Task: estimate the LAK result for monoclinic Sn$_{3}$Si$_{5}$GeC$_{3}$ in Cm (remark: doubtful: it includes the strain energy of another functional's geometry).
Answer: mixing energy relative to SnGe$_{2}$C and SnSi$_{2}$C in the R3m structure 21.19 meV per atom

Q: What does SG4 give for monoclinic Sn$_{3}$Si$_{4}$Ge$_{2}$C$_{3}$ in Cm?
A: The mixing energy relative to SnGe$_{2}$C and SnSi$_{2}$C in the R3m structure is 36.67 meV per atom.